First-principles data

PBEsol ΔSCF on r2SCAN+rVV10 geometries run on α-cristobalite SiO2(101) slab with single (Q3) silanols at a coverage of 4.9 nm⁻², N atom (in C7H12NOZr; bonded to 2 C and Zr) of the adsorbed product of the step O-Zr(C5H5)(NMe2)2* + H2O → O-Zr(C5H5)(NMe2)(OH)* + HNMe2 (earlier: ZrCp(NMe2)3 binds at O-H and loses NMe2 as HNMe2), adsorbed at an areal density of 0.61/nm² (remark: not checked against measurements; the product may have lower forms) finished: core-level N 1s binding-energy shift (relative to N bonded to 2 C and Zr in gaseous ZrCp(NMe2)3, a mean over 3 such atoms) = 0.63 eV
r2SCAN+rVV10 run on amorphous HfO2 bearing 6.7 OH groups per square nanometer, surface O atom (bonded to Hf, and to Hf of the adsorbate; level with the adsorbate-free surface's top heavy atom) beside the adsorbed product of the step O-Hf(NMe2)3* + H2O → O-Hf(NMe2)2(OH)* + HNMe2 (earlier: Hf(NMe2)4 binds at O-H and loses NMe2 as HNMe2), adsorbed at an areal density of 0.84/nm² (remark: one small patch, and a learned potential made the glass; the product may have lower forms) finished: bond length O-Hf = 2.04 Å, bond length O-Hf (to the adsorbate) = 1.89 Å
rev-vdW-DF2 run on Mo(CH2CHCH2)Cp(CO)2 adsorbed on Mo(110) precovered with 4.6 O per nm², 1.75 nm² cell (remark: this method missed its lab check on clean surfaces; it may split as it lands) finished: change in adsorption energy from the clean surface (positive if weaker) = 0.40 eV
r2SCAN meta-GGA run on TiSi2 (space group Cmcm, No. 63), Ag diffusion via vacancies, Ti-site substitution plus Ti vacancy, a < c < b cell convention finished: Bader charge of Ag (in the lowest state) = -0.29 e, magnetic moment of Ag (in the lowest state) = 0 μB, relaxation volume (in the lowest state) = 2.5 Å³, shortest Ag-Si distance (in the lowest state) = 2.46 Å, shortest Ag-Ti distance (in the lowest state) = 3.00 Å
HSE06-D3//r2SCAN+rVV10 run on WCl5 adsorbed on a free monolayer of MoS2, with one top S in 16 missing, coverage 0.72 per nm², intact (remark: not checked against measurements; at best metastable, as a reacted form is lower in r2SCAN+rVV10) finished: adsorption energy (negative if bound) = -1.05 eV
transition-state theory with Eckart tunneling on PW6B95-D3(BJ)//ωB97X-D3(BJ) run on formation of AlH(CH2)(CH3) and HBr from AlH(CH3)2 and a free Br atom via gas-phase abstraction (remark: the pair may be trapped as a complex) finished: log10 of the rate constant in cm³ molecule⁻¹ s⁻¹ (100 °C, high-pressure limit) = -15.6, log10 of the rate constant in cm³ molecule⁻¹ s⁻¹ (200 °C, high-pressure limit) = -14.6, log10 of the rate constant in cm³ molecule⁻¹ s⁻¹ (300 °C, high-pressure limit) = -13.8, log10 of the rate constant in cm³ molecule⁻¹ s⁻¹ (400 °C, high-pressure limit) = -13.3
rev-vdW-DF2 run on Co(Me-amd)2 adsorbed on Si-terminated CoSi2(111) precovered with 6.1 I per nm², 1.49 nm² cell, Me-amd: N,N'-dimethylacetamidinate (remark: an adsorbed state may be short-lived; the search may have missed a lower arrangement of the layer) finished: net Bader charge on the adsorbate = 0.25 e, work function change on adsorption = -0.90 eV, highest harmonic wavenumber of the adsorbate = 3047 cm-1
harmonic transition-state theory on RPBE//rev-vdW-DF2 run on the reaction RhF6* → RhF5* + F* on Rh(111) precovered with 15.9 Zn per nm², 1.01 nm² cell (remark: may be too fast, as any rise to the separated fragments isn't counted; further bonds break past the saddle) finished: log10 of the reaction probability per collision from the gas (300 °C) = 0.0